Calculated properties

YAM (yttrium aluminum monoclinic), point defect Zr_Y, 4e site (0.28, 0.09, 0.81)
functional: DD-RSH-CAM
charge-state transition level (1+/0) referenced to the VBM: 6.54 eV
charge-state transition level (1+/0) under the CBM: 1.21 eV
charge-state transition level (0/1-) referenced to the VBM: 6.69 eV
charge-state transition level (0/1-) under the CBM: 1.06 eV